DFT results

We ran r2SCAN+rVV10 on the ligand transfer F* + Al(CH3)3 → CH3* + AlF(CH3)2, which hands CH3 to a top Al atom (originally bonded to 5 F; already with 1 CH3 in place of as many F) on fivefold-coordinated site on the α-AlF3 (01-12) surface (in-plane supercell area: 1.92 nm2) and found that its Bader charge of the reacting F atom at the transition state is -0.92 e and its Bader charge of the reacting C atom at the transition state is -0.84 e.